First-principles data

| Crystal | Space group | Case | Method | Result |
|---|---|---|---|---|
| Sc<sub>2</sub>Bi<sub>2</sub>As<sub>3</sub>Cl<sub>3</sub> | C2/m, monoclinic | - | PBE+D3(BJ) | crystal density 5.278 g/cc; ⟨d<sub>NN</sub>⟩ 2.659 Å; unit-cell parameter a 18.90 Å; unit-cell edge length b 3.857 Å; lattice parameter c 7.241 Å; angle β between the conventional lattice vectors a and c 90.19 deg |
| CdHgZnS<sub>3</sub> | P3m1, trigonal | (0001) in-plane biaxial strain of +1% | PBE+D3(BJ) | computed smallest valence-to-conduction band gap at the same k-point 0.571 eV |